Within DFT-HSE06, NaClO4·2H2O (P-1, #2) is found to have a theoretical E_g^dir of 7.67 eV and a theoretical E_g (with SOC) of 7.57 eV.
NpI2Cl5 (P-1, #2) was studied in DFT-HSE06, where its theoretical E_g^dir equals 0.86 eV.
Within GW (G0W0 from r2SCAN), BaSrTa2O7 (Immm, #71) is found to have a theoretical E_g^dir of 4.72 eV, a quasiparticle residue at the top of the valence band of 0.76, a Z factor at the conduction band edge of 0.82, a theoretical E_g (with SOC) of 4.20 eV and a theoretical smallest same-k valence-to-conduction gap with SOC of 4.68 eV.
Pb3V4O3F19 (Cc) was studied in r2SCAN+U, where its theoretical E_g^dir equals 1.48 eV and its theoretical E_g (with SOC) equals 1.48 eV.
Within DFT-HSE06, SrPtH2Cl8 (P-1, #2) is found to have a theoretical E_g^dir of 3.23 eV, a theoretical E_g (with SOC) of 3.08 eV and a theoretical smallest same-k valence-to-conduction gap with SOC of 3.25 eV.
Within r2SCAN+rVV10, Ag2PdAuCl6 (P1, #1) is found to have a theoretical E_g^dir of 0.56 eV and a theoretical E_g (with SOC) of 0.49 eV.
Within DFT-HSE06, TlMnGe2Br8 (P-1, #2) is found to have a theoretical E_g^dir of 0.91 eV and a theoretical E_g (with SOC) of 0.80 eV.
Within DFT-HSE06, RaF2 (Fm-3m) is found to have a theoretical E_g^dir of 8.08 eV, a theoretical E_g (with SOC) of 7.60 eV and a theoretical smallest same-k valence-to-conduction gap with SOC of 7.94 eV.
Within r2SCAN+rVV10, KTlAg2Cl6 (R3, #146) is found to have a theoretical E_g^dir of 0.97 eV and a theoretical E_g (with SOC) of 0.96 eV.
Tl3Ho2ScS6 (C2/m) was studied in DFT-HSE06 (remark: 4f levels left out), where its theoretical E_g^dir equals 2.38 eV, its theoretical E_g (with SOC) equals 1.63 eV and its theoretical smallest same-k valence-to-conduction gap with SOC equals 2.19 eV.
Within DFT-HSE06, Ag2Cr2SbS6 (C2/m) is found to have a theoretical E_g^dir of 1.02 eV and a theoretical E_g (with SOC) of 0.77 eV.
Within DFT-HSE06, SrCa2PbCl8 (P2/m, #10) is found to have a theoretical E_g^dir of 5.53 eV, a theoretical E_g (with SOC) of 4.52 eV and a theoretical smallest same-k valence-to-conduction gap with SOC of 4.59 eV.